First-principles data

| crystal | symmetry | case | functional | remark | result |
|---|---|---|---|---|---|
| Ga2ScMg | P4/mmm | - | MS-B86bl | - | average volume per atom 18.5 Å^3/atom |
| Na4Fr4Te3Se | I4mm | +3% strain along [110], no Poisson relaxation | DFT-PBEsol | - | lowest Γ-point phonon frequency excluding acoustic modes (imaginary reported as negative) 25.48 cm-1 |
| Al3BN2P2 | P-4m2 | - | DFT (LDA) | - | formation energy -0.90 eV/atom |
| Nb2PtAl3 | Cmmm | -1% biaxial strain in the (001) plane | DFT-HSE06 | - | lowest Γ-point phonon frequency excluding acoustic modes (imaginary reported as negative) 70.12 cm-1 |
| BaSiSe3 | C2/m | - | HSE06+BSE | - | binding energy of the lowest Q = 0 exciton 0.527 eV; BSE refractive index at 589 nm 2.616 |
| Zn2CdMgS4 | P-42m | (001) in-plane biaxial strain of +2%, no out-of-plane cell relaxation | DFT-HSE06 | - | computed minimum direct band gap 2.967 eV; elastic strain energy 7.427 meV atom⁻¹; half-trace of the in-plane stress tensor (compression negative) 2.601 GPa |
| ordered RhCd0.5Hg1.5 | Cmmm | -1.5% strain applied along the [010] axis | SCAN | - | computed band gap 0.00 eV |
| CdCaSe2 | R-3m | - | DFT-PBEsol | - | stiffness matrix element C33 90.27 GPa; stiffness matrix element C44 27.73 GPa; Poisson's ratio from the Hill-averaged bulk and shear moduli 0.301; polycrystalline longitudinal sound velocity 4.251 km/s; transverse acoustic velocity v_T in polycrystalline form 2.269 km/s; Debye temperature from elastic constants 261.8 K |
| Cd6SeS3Te2 | C2 | - | Stillinger-Weber (force field) | - | transverse acoustic velocity v_T in polycrystalline form 2.303 km/s; Debye temperature from elastic constants 250.8 K |
| Pd2WTi3 | Cmmm | external pressure of 3 GPa | SG4 | - | average volume per atom 15.0 Å^3/atom |
| VNbN2 | P-6 | - | DFT-PBEsol | - | unit cell dimension a 4.908 angstrom; lattice parameter c 5.494 angstrom; D_calc 7.471 g/cc; average nearest-neighbour interatomic distance 2.109 angstrom |
| CdZnGeSe4 | I-4 | +1.2% uniaxial strain along [100] | DFT-PBEsol | doubtful | average electronic part of the relative permittivity 8.686; long-wavelength refractive index n_∞ averaged over polarisation directions 2.947 |
| AlFeMn | P4/nmm | - | PET-OMat-S (machine-learned potential) | - | formation energy -0.25 eV/atom |
| AgRu5W2 | Amm2 | - | DFT-PBEsol | - | lowest Γ-point phonon frequency excluding acoustic modes (imaginary reported as negative) 97.17 cm-1; dimensionless electron–phonon coupling λ_el-ph 0.377; electron mean free path λ (300 K) 4.919 nm |
| CdCu4Sc | F-43m | (110) biaxial strain, ε = -2.4% | PET-MAD-S 1.6 (machine-learned potential) | - | average volume per atom 13.7 Å^3/atom |
| RbNa2TaSe4 | I-42m | at 8 GPa | vdW-DF3-opt2 | - | computed minimum direct band gap 1.850 eV |